| Compound | Method | Remark | E_TS − E_IS, with the adsorbed reactant as initial state [eV] | Transition-state energy relative to the gas-phase reactant [eV] |
|---|---|---|---|---|
| Al(CH3CH(CH2)CH3)F2(ad) dissociation to Al(CH3CH(CH2)CH3)F(ad) + F(ad) over Al3Ti(110) (Al termination) | r²SCAN+rVV10//rev-vdW-DF2 | the same calculation in rev-vdW-DF2 missed its lab check | 0.70 | -1.52 |